Task: estimate the r2SCAN+rVV10 result for ordered SrNiSi₂.₅Ge₀.₅ [Amm2].
Answer: computed band gap 0.00 eV

Q: What does HSE06 hybrid DFT give for antiperovskite Cu₃ZnN?
A: The computed band gap is 0.00 eV.

Q: What does HSE12s give for Sr₂AlO₃H [I4mm] (at 12 GPa)?
A: The computed band gap is 5.62 eV.

Task: estimate the r2SCAN meta-GGA result for YSc₂GaC [P4/mmm].
Answer: computed band gap 0.00 eV

Task: estimate the HSE06 hybrid DFT result for Pb₂ZnS₃ [Cmcm].
Answer: computed band gap 1.22 eV

Task: estimate the r2SCAN meta-GGA result for Ca2Rh2Ag [Immm].
Answer: computed band gap 0.00 eV

Q: What does HISS give for HgGaAlS3Se [P1] (-2% biaxial strain in the (010) plane)?
A: The computed band gap is 2.97 eV.

Q: What does PBEsol+D3(BJ) give for Ag₂In₂GeO₆ [C2/m]?
A: The computed band gap is 0.56 eV.